{"formula": "substitutional N at the O site in a-InGaZnO with In:Ga:Zn = 3:2:1", "case": "O site with Ga–O = 1.82 Å, Zn–O = 1.88 Å and In–O = 2.14 Å before defect formation", "xc": "DD-PBE0", "remark": "a learned potential made the glass; not checked against measurements, and a related check on crystals missed; one site in one model", "(+1/-1) level's depth below the conduction band minimum [eV]": 0.33, "(+1/-1) level relative to the valence band maximum [eV]": 2.95}
{"formula": "TaN", "sg": "P-62m", "case": "O trapped at a vacancy of Ta, the lowest of the inequivalent Ta sites", "xc": "r2SCAN+rVV10 on rescaled r2SCAN geometries", "remark": "not checked against measurements", "log₁₀ cv for 50% O trapping at 100 °C (cv in vacancies per host atom)": -4.1, "log₁₀ cv for 50% O trapping at 400 °C (cv in vacancies per host atom)": -2.7, "log₁₀ cv for 50% O trapping at 800 °C (cv in vacancies per host atom)": -2.0}
{"formula": "clean (100) surface of copper", "case": "butanethiol adsorbed, 1.01 nm² supercell", "xc": "r2SCAN+rVV10", "nearest-neighbour distance from the molecule's S to surface Cu [angstrom]": 2.30, "Q_Bader(adsorbate) [e]": 0.03}
{"formula": "single Cu adatom on the Ru(0001) surface whose outermost layer is one-quarter Mg", "xc": "transition-state theory on RPBE with PBEsol's prefactor", "remark": "not checked against measurements; the added element's arrangement is assumed", "hopping rate per path in the easiest direction at 25 °C [s⁻¹]": 1700, "hopping rate per path in the easiest direction at 100 °C [s⁻¹]": 120000, "hopping rate per path in the easiest direction at 250 °C [s⁻¹]": 1.6e+07, "hopping rate per path in the easiest direction at 400 °C [s⁻¹]": 2.4e+08}
{"formula": "Y–Ge co-doped polar o-phase ZrO2 (Pca2_1) with Y on 6.25% and Ge on 3.12% of cation sites, compensated by vacancies on 1.56% of O sites", "case": "fully relaxed at zero stress, one Zr29Y2GeO63 special quasirandom structure, uniform switching path that exchanges the polar and spacer layers", "xc": "LDA", "remark": "not checked against measurements", "activation barrier for ferroelectric switching [meV per formula unit]": 31.8, "energy offset of the reversed-polarization state from the starting state, without dopant migration [meV per formula unit]": 23.9, "Ps along c (ΔP/2) [μC/cm2]": 47.7}
{"formula": "β-Si3N4", "case": "Mn incorporated on the Si sublattice, most stable configuration of each charge state", "xc": "HSE06", "remark": "not checked against measurements", "relaxation volume in charge state -2 with the Fermi level at the valence band maximum [Å³]": 11.8, "relaxation volume at charge -2, Fermi level at the bottom of the conduction band [Å³]": 7.4}
{"formula": "tetragonal polymorph of ZrO2 (P42/nmc) with 6.25% of its cation sites taken by Ba and 6.25% by W", "case": "stress-free, Zr28Ba2W2O64 SQS supercell, one configuration", "xc": "LDA", "remark": "not checked against measurements; the tetragonal cell is distorted, and is tetragonal only on average", "short lattice constant of the pseudocubic cell [angstrom]": 5.087, "second-longest pseudocubic lattice parameter [angstrom]": 5.118, "largest of the three pseudocubic cell lengths [angstrom]": 5.158}
{"formula": "Al3Ta-on-Al3Ta(110) thermal ALD (Al-terminated starting surface, TaI5 pulse, then AlI3 pulse, then H2 pulse)", "case": "doses: 10 Pa for 2 s then 100 Pa for 10 s then 100 Pa for 10 s, with 5 s purges", "xc": "a mean-field microkinetic model on RPBE//rev-vdW-DF2 (worse than guessing on published processes)", "remark": "this model missed its lab check; growth from the precursor alone may be false; no growth of Al3Ta; that may be false, as this functional puts deposition too far uphill", "net Al loading per cycle at T = 200 °C [atoms/nm²]": 0.00, "net Ta loading per cycle at T = 200 °C [atoms/nm²]": 0.00, "net Al loading per cycle at T = 300 °C [atoms/nm²]": 0.00, "net Ta loading per cycle at T = 300 °C [atoms/nm²]": 0.00, "net Al loading per cycle at T = 400 °C [atoms/nm²]": -0.015, "net Ta loading per cycle at T = 400 °C [atoms/nm²]": 0.00}
{"formula": "IrF3 adsorbed on Al/Ir-terminated IrAl(110)", "xc": "r2SCAN+rVV10//rev-vdW-DF2", "remark": "the same calculation in rev-vdW-DF2 missed its lab check on binding energies", "ΔG_ads (harmonic approximation, 200 °C, 10 Pa) [eV]": -4.03, "ΔG_ads (harmonic approximation, 300 °C, 10 Pa) [eV]": -3.73, "ΔG_ads (harmonic approximation, 400 °C, 10 Pa) [eV]": -3.44}
{"formula": "gas-phase reaction WCp2H2 → WCpH2 + Cp", "xc": "r2SCAN-D4//PBE0-D3(BJ)", "remark": "not checked against measurements; a ground state's spin is unsure", "bond dissociation enthalpy, ΔH_298 [kJ/mol]": 510.0}
{"formula": "RuAl", "sg": "#221", "case": "Mg incorporated on the Ru sublattice", "xc": "RPBE", "remark": "not checked against measurements", "ΔEf relative to the most stable Mg site (Ru-rich limit set by E_f = 0 for a native defect) [eV]": 0.95, "ΔEf relative to the most stable Mg site (Al-rich limit set by E_f = 0 for a native defect) [eV]": 0.00, "relative formation energy of Mg (most stable site = 0) at chemical potentials midway between the two limits [eV]": 0.00}
{"formula": "amorphous In-Ga-Zn oxide (In:Ga:Zn = 1:4:1)", "case": "O atom (bonded to 2 In and 1 Ga; 2.77 Å from the defect) at interstitial H (charge -1; as H on metal; nearest metals In at 1.9 Å, In at 2.0 Å, Zn at 2.8 Å, In at 2.9 Å and Ga at 3.2 Å)", "xc": "LAK on r2SCAN geometries", "remark": "such values missed their lab check; a learned potential made the glass; usually not the lowest form at this charge", "NQCC C_Q for ¹⁷O [MHz]": 3.83}